First-principles data

Within MGGAC, a (10-11)-oriented surface of Ga2Al3 [R-3m] (5.0-Å-thick slab) (remark: doubtful) is found to have a near-Fermi-level density of states (DOS, window half-width ≈ 0.2 eV) of 0.301 states/eV per atom.

A (1 0 0)-oriented surface of HfFe4Ge2 [P42/mnm] (3.5-Å-thick slab) was studied in r2SCAN, where its near-Fermi-level density of states (DOS, window half-width ≈ 0.2 eV) equals 0.776 states/eV per atom, its spin polarisation in the vicinity of the Fermi level equals -12.29 % and its highest spin moment of any atom equals 2.992 Bohr magnetons.

Within N12, FeCo4Ga5 [P4/mmm] is found to have a near-Fermi-level density of states (DOS, window half-width ≈ 0.2 eV) of 0.561 states/eV per atom and a highest spin moment of any atom of 0.020 Bohr magnetons.

Within HSE06, a (10-10)-oriented surface of Sc4Rh2AuCu [R-3m] (5.3-Å-thick slab) is found to have a near-Fermi-level density of states (DOS, window half-width ≈ 0.2 eV) of 0.612 states/eV per atom.

A (10-11)-oriented surface of Nb2Co3Zn2 [R-3m] (10.7-Å-thick slab) was studied in r2SCAN+rVV10, where its near-Fermi-level density of states (DOS, window half-width ≈ 0.2 eV) equals 0.497 states/eV per atom, its spin polarisation in the vicinity of the Fermi level equals 16.84 % and its highest spin moment of any atom equals 1.520 Bohr magnetons.

The (010) surface of AuAg5Zn6 [Cmmm] (13.1 Å film) was studied in vdW-DF2, where its near-Fermi-level density of states (DOS, window half-width ≈ 0.2 eV) equals 0.314 states/eV per atom.

Within HSE06, the (100) surface of BaIrAs2 [Cmcm] (11.5 Å film) is found to have a near-Fermi-level density of states (DOS, window half-width ≈ 0.2 eV) of 0.333 states/eV per atom.

A (11-20)-oriented surface of Zr3NbC2N2 [R-3m] (4.8-Å-thick slab) was studied in vdW-DF, where its near-Fermi-level density of states (DOS, window half-width ≈ 0.2 eV) equals 0.507 states/eV per atom.